{"formula": "Hf2NiCu3Al2", "sg": "P3m1", "case": "W substituting for Hf (14-fold site), 1 in 8", "xc": "hybrid DFT (HSE06)", "substitution energy [eV]": 2.54}
{"formula": "Sc2RuZn2", "sg": "I4/mmm", "case": "Cu substituting for Zn, 1 in 10", "xc": "DFT (r2SCAN)", "lattice constant a [Å]": 3.255, "lattice parameter c [Å]": 15.77, "average distance from the dopant site to its 4 nearest neighbors [Å]": 2.582, "per-atom volume change ΔV/V_0 [%]": -1.308}